DFT results

formula, space group, case, functional, minimum Sn–Sb interatomic distance in charge state -2 [Å], off-center displacement of Sn (charge state -2) [Å]
orthorhombic Sb₂Se₃, "Pnma, orthorhombic", "Sn atom occupying a Se lattice site (SnSe), Wyckoff 4c, CN = 3 (Sb), d_avg = 2.87 Å", r2SCAN+rVV10, 2.87, 0.26